First-principles data

r2SCAN predicts that HfV2Ni4As4 (Pm, #6) has a Drude plasma energy ħΩ_p of 1.13 eV, an RMS Fermi velocity of 1.46 ×10⁵ m/s, a bulk resistivity × electron mean free path of 61.3 ×10⁻¹⁶ Ω m², a minimum plasma frequency of 0.56 eV, a plasma frequency along the direction where it is highest of 1.43 eV and a ρλ along the most favorable axis of 41.5 ×10⁻¹⁶ Ω m².
r2SCAN predicts that Sc3Zn8 (Immm, #71) has a Drude plasma energy ħΩ_p of 4.88 eV, an RMS Fermi velocity of 5.66 ×10⁵ m/s, a bulk resistivity × electron mean free path of 12.7 ×10⁻¹⁶ Ω m², a minimum plasma frequency of 3.42 eV, a plasma frequency along the direction where it is highest of 6.36 eV and a ρλ along the most favorable axis of 8.31 ×10⁻¹⁶ Ω m².
r2SCAN predicts that HfNb2Ge (Cmcm, #63) has a Drude plasma energy ħΩ_p of 4.02 eV, an RMS Fermi velocity of 4.55 ×10⁵ m/s, a bulk resistivity × electron mean free path of 15.4 ×10⁻¹⁶ Ω m², a minimum plasma frequency of 2.57 eV, a plasma frequency along the direction where it is highest of 4.96 eV and a ρλ along the most favorable axis of 9.95 ×10⁻¹⁶ Ω m².
r²SCAN+rVV10 gives CaSbTe2 (P4/mmm, #123) a Drude plasma energy ħΩ_p of 6.92 eV, an RMS Fermi velocity of 13.2 ×10⁵ m/s, a bulk resistivity × electron mean free path of 14.1 ×10⁻¹⁶ Ω m², a minimum plasma frequency of 6.66 eV, a plasma frequency along the direction where it is highest of 7.05 eV and a ρλ along the most favorable axis of 13.9 ×10⁻¹⁶ Ω m².